First-principles data

| Crystal | Case | Method | Remark | Result |
|---|---|---|---|---|
| a-SiO2 (4.1 OH/nm²) | reaction O-H* + Hf(NMe2)4 → O-Hf(NMe2)3* + HNMe2 (Hf(NMe2)4 = tetrakis(dimethylamido)hafnium) at a full inhibitor layer of 2,2,6,6-tetramethyl-3,5-heptanedione (enol) (bound by Hthd + OH* → C11H19O2* + H2O; 1.4 per nm²), 1.45 nm² cell | optB88-vdW//r2SCAN+rVV10 | not checked against measurements; from a constrained structure, not a true saddle; one patch of a glass that a learned potential made; the reference layer relaxed to a lower form; the slab has a lower form | saddle-point energy relative to the isolated reactants 0.04 eV; activation barrier relative to the adsorbed state 1.20 eV |
| Ru(0001) (clean surface) | reaction Ru(chd)(CO)3 → C9H7O3Ru* + H* (by C-H scission; Ru(chd)(CO)3 = tricarbonyl(1,3-cyclohexadiene)ruthenium) at a full inhibitor layer of 3-hexyne (bound by hexyne → C6H9* + ½ H2; 3.2 per nm²), 1.57 nm² cell | optB88-vdW//r2SCAN+rVV10 | not checked against measurements; an unconfirmed saddle; the inhibitors move aside, over an unknown barrier | saddle-point energy relative to the isolated reactants 1.52 eV; activation barrier relative to the adsorbed state 2.12 eV; ΔE_TS, inhibited minus uninhibited surface, each at its best site 3.66 eV |
| a-Si:H with 10 at.% H (H12Si108 model) | reaction Si-Si + NH3 → Si-NH2 + H-Si of one molecule with one Si-Si bond, at one 2.45 Å bond picked for a low product, with the attacked Si bonded to 1 H and 3 Si, and the leaving Si to 4 Si at angles of 109°, 119° and 122° to the bond | r2SCAN on r2SCAN+rVV10 geometries | barely checked against measurements; a learned potential made the glass; some cells of the glass have a lower form; probably about 0.2 eV too low, to judge by coupled cluster on molecules; the highest of 2 saddles; the energy may include a settling of the glass | transition-state energy relative to the gas-phase molecule and pristine glass 0.48 eV |
| amorphous Al2O3 with 7.2 OH per nm² | reaction Mo(CO)6 → Mo(CO)5* + CO at a full inhibitor layer of 1-octanethiol (bound by OctSH + OH* → C8H17S* + H2O; 4.5 per nm²), less one molecule per cell,, 1.11 nm² cell | rev-vdW-DF2//r2SCAN+rVV10 | not checked against measurements; from a constrained structure, not a true saddle; one patch of a glass that a learned potential made; the slab has a lower form | saddle-point energy relative to the isolated reactants 3.88 eV; activation barrier relative to the adsorbed state 4.28 eV |
| Cu(111) (clean surface) | reaction MoO2Cl2 → MoO2Cl* + Cl* at a full inhibitor layer of acetic acid (bound by AcOH → C2H3O2* + ½ H2; 6.7 per nm²), less one molecule per cell,, 1.48 nm² cell | optB88-vdW//r2SCAN+rVV10 | not checked against measurements; from a constrained structure, not a true saddle; the inhibitors move aside, over an unknown barrier; the top may be a constrained point on the way into the layer | saddle-point energy relative to the isolated reactants -0.27 eV; ΔE_TS, inhibited minus uninhibited surface, each at its best site 0.53 eV |
| SiO2 (amorphous, Si:OH = 6:1, model formula Si36O75H6) | reaction Si-O + H2 → Si-H + H-O of one molecule with one Si-O bond, at one 1.61 Å bond picked as typical, with the attacked Si bonded to 4 O, and the leaving O to 2 Si at an angle of 157° to the bond | r2SCAN on r2SCAN+rVV10 geometries | barely checked against measurements; the glass is a bond-switching model; probably about 0.2 eV too low, to judge by coupled cluster on molecules | transition-state energy relative to the gas-phase molecule and pristine glass 2.72 eV; E_TS − E(lowest state of the molecule beside the bond) 2.25 eV |
| amorphous HfO2 with 6.7 OH per nm² | reaction [C4H7O2]* + HfCp(NMe2)3 → NMe2* + [C4H7O2]Hf(C5H5)(NMe2)2* (HfCp(NMe2)3 = (cyclopentadienyl)tris(dimethylamido)hafnium) at a full inhibitor layer of butanoic acid (bound by nPrCOOH + OH* → C4H7O2* + H2O; 5.0 per nm²), 1.19 nm² cell | rev-vdW-DF2//r2SCAN+rVV10 | not checked against measurements; from a constrained structure, not a true saddle; one patch of a glass that a learned potential made | saddle-point energy relative to the isolated reactants 3.64 eV; activation barrier relative to the adsorbed state 4.29 eV |
| amorphous Si3N4 surface with 4.3 NH2 nm⁻² and 4.3 NH nm⁻² | reaction [C5H7O2]* + HfCpCl3 → Cl* + [C5H7O2]Hf(C5H5)Cl2 (HfCpCl3 = trichloro(cyclopentadienyl)hafnium) at a full inhibitor layer of acetylacetone (enol) (bound by Hacac + NH2* → C5H7O2* + NH3; 3.4 per nm²), less one molecule per cell,, 1.16 nm² cell | r2SCAN+rVV10 | not checked against measurements; its edge-sharing tetrahedra may be unusually reactive; one patch of a glass that a learned potential made; the slab has a lower form | saddle-point energy relative to the isolated reactants 1.30 eV; activation barrier relative to the adsorbed state 2.35 eV; reaction energy with the products still adsorbed, referenced to the separated reactants -1.07 eV; E(separated products) − E(separated reactants) -0.16 eV |